{"compound": "the reaction CH3CHNHCH3* → CH3CNHCH3* + H* on Ru(0001)", "method": "rev-vdW-DF2", "remark": "this method missed its lab check", "energy barrier for the surface reaction from the adsorbed initial state [eV]": 0.30}
{"compound": "the reaction Mo((CH3)3CN)Cl* → Mo((CH3)3CN)* + Cl* on Mo(110)", "method": "r2SCAN+rVV10//rev-vdW-DF2", "remark": "the same calculation in rev-vdW-DF2 missed its lab check", "energy barrier for the surface reaction from the adsorbed initial state [eV]": 0.37}